GGA-PBEsol predicts that cubic ordered GaSb0.75P0.25 [P-43m] has a density of states within about 0.4 eV of the Fermi level of 0.058 states/eV per atom.
HSE predicts that tetragonal Y8Si5C [I-4] has a density of states within about 0.4 eV of the Fermi level of 0.269 states/eV per atom.